Computed values

Within DFT-HSE06, the S-decorated V_O near the interface between the (100) face of orthorhombic Hf0.5Zr0.5O2 and amorphous SiO2 (located 0.3 Å inside the orthorhombic Hf0.5Zr0.5O2 layer from interface 1) (remark: one site in one model; not checked against measurements) is found to have a dissociation energy for release of a free S atom, defect charge q = +2 in both initial and final states of 1.16 eV, a dissociation energy for release of a free S atom, defect charge q = +1 in both initial and final states of 2.83 eV, a dissociation energy for release of a free S atom, defect charge q = 0 in both initial and final states of 3.73 eV, a dissociation energy for release of a free S atom, defect charge q = -1 in both initial and final states of 3.39 eV, a binding energy (positive if bound) relative to a free S atom (Fermi level at mid-gap of orthorhombic Hf0.5Zr0.5O2) of 1.58 eV and a binding energy (positive if bound) relative to a free S atom (Fermi level at the CBM of orthorhombic Hf0.5Zr0.5O2) of 2.88 eV. an O vacancy with added S near the interface of amorphous Al2O3 on amorphous InGaZnO4 (0.7 Å into the amorphous InGaZnO4 from interface 2) was studied in DFT-r2SCAN (remark: one site in one model; a lower structure may be missing; the passivant doesn't stay bonded at the defect; includes a wider rearrangement of the stack; an unsure charge correction; its depth differs with its charge; not checked against measurements), where its sulfur binding energy (positive when bound, relative to the free atom) for EF at the top of the valence band of amorphous InGaZnO4 equals 8.78 eV and its detachment energy of sulfur as a free atom when the Fermi level lies at midgap of amorphous InGaZnO4 equals 5.76 eV. Within HISS, a normal As–As bond plus one extra S atom near the interface of Al2O3 with As-terminated In0.5Ga0.5As(001) (at a depth of 1.2 Å in In0.5Ga0.5As, measured from interface 1 between its upper As-terminated (001) face and Al2O3) (remark: one site in one model; the passivant doesn't stay bonded at the defect; includes a wider rearrangement of the stack; not checked against measurements) is found to have a dissociation energy for release of a free S atom, defect charge q = +2 in both initial and final states of 3.54 eV, a dissociation energy for release of a free S atom, defect charge q = +1 in both initial and final states of 3.65 eV, a dissociation energy for release of a free S atom, defect charge q = 0 in both initial and final states of 3.32 eV, a sulfur binding energy referenced to the free atom (Fermi energy at the In0.5Ga0.5As valence-band maximum, positive if favourable) of 3.65 eV, a binding energy relative to an isolated S atom with the Fermi level at midgap of In0.5Ga0.5As (positive = bound) of 3.32 eV and a binding energy relative to an isolated S atom with the Fermi level at the conduction band minimum of In0.5Ga0.5As (positive = bound) of 3.32 eV.